Nb2Al in I4/mcm, zinc substituting for aluminum, site fraction 1/16
functional: WC
remark: doubtful: it includes the strain energy of another functional's geometry
ΔE_sub: 0.39 eV

ZnGa2Po3Te in Cm
functional: PET-MAD-S 1.6 (machine-learned potential)
atomic volume: 32.4 Å^3/atom

Ca2AlTaO6 in P2_1/c
functional: GGA-PBEsol
remark: doubtful
hole conductivity effective mass (directional harmonic mean): 3.969 m_e

RuCo4Ni(110) surface in Amm2, d_slab = 5.3 Å
functional: WC
near-Fermi-level density of states (DOS, window half-width ≈ 0.2 eV): 1.553 states/eV per atom
degree of spin polarisation around EF: -37.41 %
largest atomic spin magnetic moment: 1.964 Bohr magnetons

HgZn3S4 in P-43m, Cd substituting for Hg, 1 in 4
functional: GGA-PBEsol
ΔE_sub: -0.90 eV

Mg2AgInS4 in I-42m, Ga substituting for Mg, 1 in 10
functional: r2SCANh
calculated width of the largest electronic gap close to EF: 2.061 eV
largest atomic spin magnetic moment: 0.118 Bohr magnetons

Ti5In2Sb in I4/mmm
functional: GGA-PBEsol
elastic constant C33: 166.0 GPa
elastic constant C44: 92.87 GPa
VRH Poisson's ratio: 0.275
vL (polycrystal): 5.423 km/s
vt (polycrystal): 3.019 km/s
elastic Debye temperature θD: 383.4 K

Ti2ZnSn in P4/mmm, neutral Ti vacancy, 32-atom cell
functional: GGA-PBEsol
near-Fermi-level density of states (DOS, window half-width ≈ 0.4 eV): 0.835 states/eV per atom

In2Al8N8SbAs in P-4
functional: r²SCAN
atomic volume: 13.6 Å^3/atom

Al2SiGeO6 in P31m
functional: GGA-PBEsol
atomic volume: 11.3 Å^3/atom

Mg3Ir2Ag(110) surface in P4/mmm, d_slab = 11.2 Å
functional: r²SCAN
calculated Eg: 0.00 eV

TaNbW2C3 in R3m
functional: r2SCAN+SOC
near-Fermi-level density of states (DOS, window half-width ≈ 0.4 eV): 0.430 states/eV per atom

Mg3Y3AuCu2 in P-62m
functional: r2SCAN+SOC
remark: doubtful: it includes the strain energy of another functional's geometry
ΔHf: -0.39 eV per atom

ordered Sn0.25Ge0.75 in Cmcm
functional: GGA-PBEsol
near-Fermi-level density of states (DOS, window half-width ≈ 0.2 eV): 0.046 states/eV per atom

ordered Hf0.5Ti0.5Zn in P4/mmm, tungsten substituting for titanium, site fraction 1/8
functional: PET-OMat-S (machine-learned potential)
ΔE_sub: 1.60 eV

TiVO3 in P2_1/m
functional: HSE06
largest atomic spin magnetic moment: 0.296 Bohr magnetons